{"formula": "VMoN2", "sg": "P-3m1", "case": "(10-10) surface, 4.8 Å film", "xc": "PBE", "work function Φ [eV]": 4.6}
{"formula": "fcc Co (111)", "case": "slab thickness = 8.0 Å", "xc": "PW91", "work function Φ [eV]": 5.1, "measured": "Co (fcc, Fm-3m): work function 5 eV"}
{"formula": "BaZrTe6", "sg": "Amm2", "case": "sheet, 1 layer", "xc": "PBE+D3(BJ)", "remark": "doubtful", "work function Φ [eV]": 4.4}
{"formula": "FeNi3", "case": "(111) film, ca. 8 Å thick", "xc": "PBEsol", "work function Φ [eV]": 5.1}
{"formula": "Al4La (100)", "sg": "#139", "case": "slab thickness = 8.7 Å", "xc": "WC", "work function Φ [eV]": 3.6}
{"formula": "NiAs-type SnCu", "sg": "P63/mmc", "case": "(10-10) surface, 14.1 Å film", "xc": "r2SCAN", "work function Φ [eV]": 4.5}
{"formula": "BaNi2P2 (101)", "sg": "#139", "case": "slab thickness = 11.3 Å", "xc": "LDA", "work function Φ [eV]": 4.4}
{"formula": "CHf3N2 (100)", "sg": "#12", "case": "slab thickness = 9.7 Å", "xc": "PBE", "work function Φ [eV]": 3.4}
{"formula": "WRuO4", "case": "(100) film, about 10 Å thick ({110} on the underlying tetragonal axes)", "xc": "LDA", "work function Φ [eV]": 5.9}
{"formula": "Se2Te2TiZr", "case": "neutral tellurium-site vacancy (VTe) (next to 2 Ti and 1 Zr) in a sheet, 36 atoms/cell", "xc": "LDA", "remark": "doubtful", "work function Φ [eV]": 5.2}
{"formula": "PtCu5", "sg": "C2/m", "case": "(100) surface, 12.9 Å film", "xc": "r2SCAN", "work function Φ [eV]": 4.9}
{"formula": "Au", "case": "(111) film, ca. 12 Å thick", "xc": "PW91", "work function Φ [eV]": 5.2}
{"formula": "TaWMo", "sg": "Fmm2", "case": "(010) surface, 11.5 Å film", "xc": "PBE", "work function Φ [eV]": 4.7}
{"formula": "Ta (110)", "sg": "#229", "case": "slab thickness = 7.0 Å", "xc": "PBE", "work function Φ [eV]": 4.8, "measured": "work function 4.8 eV (single crystal, (110) face, linear temperature fit extrapolated to 0 K, thermionic emission)"}
{"formula": "WMo3", "sg": "C2/m", "case": "(100) surface, 4.4 Å film", "xc": "PBEsol", "work function Φ [eV]": 4.5}
{"formula": "Ru3Ta (111)", "sg": "#221", "case": "slab thickness = 8.9 Å", "xc": "PBE", "work function Φ [eV]": 4.7}
{"formula": "NbPt2", "sg": "Immm", "case": "(001) surface, 12.7 Å film", "xc": "PBEsol", "work function Φ [eV]": 5.3}
{"formula": "tetragonal Si2W (110)", "case": "slab thickness = 9.1 Å", "xc": "PBEsol", "work function Φ [eV]": 4.4, "measured": "Si2W (I4/mmm): work function 4.7 eV (300 K)"}
{"formula": "CN2Ti3 (10-10)", "sg": "#164", "case": "slab thickness = 10.4 Å", "xc": "PBEsol", "work function Φ [eV]": 3.9}
{"formula": "alpha-Zr (0001)", "sg": "#194", "case": "slab thickness = 15.4 Å", "xc": "LDA", "work function Φ [eV]": 4.6, "measured": "Zr (α, P63/mmc): work function 4.05 eV"}
{"formula": "MnNbSi2 (001)", "sg": "#4", "case": "slab thickness = 14.3 Å", "xc": "r2SCAN", "remark": "doubtful", "work function Φ [eV]": 3.4}
{"formula": "NiPdSi2 (100)", "sg": "#4", "case": "slab thickness = 13.5 Å", "xc": "r2SCAN", "work function Φ [eV]": 4.9}
{"formula": "D022 Al3Ti (100)", "case": "slab thickness = 11.5 Å", "xc": "PBE", "work function Φ [eV]": 4.3}
{"formula": "C2Ge3Si3Sn2 (11-20)", "sg": "#160", "case": "slab thickness = 7.4 Å", "xc": "r2SCAN", "work function Φ [eV]": 4.5}
{"formula": "Tl2CO", "sg": "P3m1", "case": "(11-20) surface, 7.7 Å film", "xc": "LDA", "remark": "doubtful", "work function Φ [eV]": 5.3}
{"formula": "Cu2Pt (100)", "sg": "#139", "case": "slab thickness = 4.1 Å", "xc": "r2SCAN", "remark": "doubtful: the cell's symmetry or starting geometry may have kept it from a lower structure", "work function Φ [eV]": 4.9}
{"formula": "FePdSi4 (11-20)", "sg": "#166", "case": "slab thickness = 3.8 Å", "xc": "PBEsol", "work function Φ [eV]": 4.8}
{"formula": "PdTe2 (111)", "sg": "#205", "case": "slab thickness = 11.4 Å", "xc": "HSE06", "work function Φ [eV]": 5.2}
{"formula": "AlB2-type MgB2", "sg": "P6/mmm", "case": "(11-20) surface, 4.6 Å film", "xc": "PBE", "work function Φ [eV]": 4.3}
{"formula": "NbPdS6Ta", "case": "sheet", "xc": "PBEsol", "work function Φ [eV]": 5.6}
{"formula": "AlIr (11-20)", "sg": "#166", "case": "slab thickness = 4.2 Å", "xc": "LDA", "work function Φ [eV]": 4.6}
{"formula": "PtSi", "case": "(010) film, ca. 7 Å thick", "xc": "r2SCAN", "work function Φ [eV]": 4.9}